DFT (LDA) run on rhombohedral PbSn2Si (R3m) finished: density of states within about 0.2 eV of the Fermi level = 0.111 states/eV per atom
DFT-PBE run on B1 TiC finished: density of states within about 0.2 eV of the Fermi level = 0.149 states/eV per atom, shear modulus (Hill average) = 181.9 GPa, Young's modulus (Hill average) = 439.7 GPa, elastic constant C11 = 520.2 GPa, elastic constant C12 = 117.5 GPa, elastic constant C44 = 169.9 GPa [measured: shear modulus = 193 GPa (298 K), Young's modulus = 448 GPa (cubic), C11 = 512 GPa (single crystal), C12 = 110 GPa (single crystal), C44 = 175 GPa (NaCl structure)]